Within r²SCAN+rVV10, a top Ge atom (originally bonded to 5 O) carrying 3 acac (the surface has 3 H on its O atoms) on (110) face of rutile GeO2 without adsorbates (simulation cell with a 1.43 nm² cross-section parallel to the surface) (remark: crowded by its periodic images; sensitive to the slab's thickness) is found to have a net Bader charge on the Ge atom of 2.62 e, a total Bader charge of the ligands of -1.78 e, a Δz of the Ge atom (positive outward) of 3.39 Å, a shortest Ge–surface bond length of 1.86 Å and a number of bonds anchoring the germanium atom to the surface that remain of 1.